Calculated properties

[r2SCAN on r2SCAN+rVV10 geometries] bare (111)-oriented iridium surface, surface Ir atom (bonded to 9 Ir, and to Cl and Hf of the adsorbate; 0.1 Å above the adsorbate-free surface's top heavy atom) beside the adsorbed product of the step HfCl4 → HfCl3* + Cl*, adsorbed at an areal density of 0.98/nm² (remark: the product may have lower forms): Q_Bader of Ir (ground state) = -0.01 e, Bader charge of Ir with the core hole (hole charge included) = -0.15 e